DFT results

compound	system	theory	shortest bond from adsorbate N to surface Ir [Å]
N(ads) on Ir(111) carrying 1.9 preadsorbed hfac ligands per square nanometre	1.61 nm² cell, hfac: hexafluoroacetylacetonate	rev-vdW-DF2	1.95